Computed values

Crystal; System; Theory; Remark; Thermochemical reaction threshold ΔE(0 K) [eV]
gas-phase dissociative ionization e⁻ + B(O)Me → BMe⁺ + O + 2 e⁻; -; r2SCAN-D4//ωB97X-D3(BJ); not checked against measurements; 17.80
gas-phase dissociative electron attachment e⁻ + SnMe2I2 → SnMe2I⁻ + I; -; PBE0-D3(BJ)//ωB97X-D3(BJ); not checked against measurements; 0.47
ionizing electron–Rh(C₂H₄)(CO) collision producing Rh(C₂H₄) + CO⁺ + 2e in the gas phase; -; PBE0-D3(BJ)//ωB97X-D3(BJ); not checked against measurements; 15.84
the gas-phase ion-pair formation e⁻ + GaCl2(PH3) → GaCl2⁻ + PH3⁺ + e⁻; -; B2GP-PLYP-D3(BJ)//ωB97X-D3(BJ); not checked against measurements; 7.15
ion-pair production of [SiCl₃]⁺ and [SiCl₃]⁻ from Si₂Cl₆ by electron impact in the gas phase; -; r2SCAN-D4//ωB97X-D3(BJ); not checked against measurements; 8.29
the gas-phase dissociative ionization e⁻ + [TaCl5]2 → TaCl5⁺ + TaCl5 + 2 e⁻; -; r2SCAN-D4//ωB97X-D3(BJ); not checked against measurements; 10.69
the gas-phase ion-pair formation e⁻ + OSiMe3 → SiMe3⁺ + O⁻ + e⁻; parent molecule: trimethylsiloxyl radical; ωB97M-V//ωB97X-D3(BJ); not checked against measurements; 9.64
IrO₂Br + Br⁺ + 2e⁻ channel in the electron ionization of gas-phase IrO₂Br₂; -; PBE0-D3(BJ)//ωB97X-D3(BJ); not checked against measurements; 12.85
electron-induced heterolytic cleavage SiF(NH₃) → Si(NH₃)⁺ + F⁻ in the gas phase; -; PBE0-D3(BJ)//ωB97X-D3(BJ); not checked against measurements; 9.03
the gas-phase dissociative electron attachment e⁻ + MoO2I2 → MoOI2⁻ + O; -; B2GP-PLYP-D3(BJ)//ωB97X-D3(BJ); not checked against measurements; 4.17
electron-impact ion-pair formation from gas-phase Ga(NCO) giving Ga⁺ + NCO⁻; -; B2GP-PLYP-D3(BJ)//ωB97X-D3(BJ); not checked against measurements; 7.13
gas-phase dissociative ionization e⁻ + ZrCp(NH2) → ZrCp⁺ + NH2 + 2 e⁻; -; PBE0-D3(BJ)//ωB97X-D3(BJ); not checked against measurements; 9.70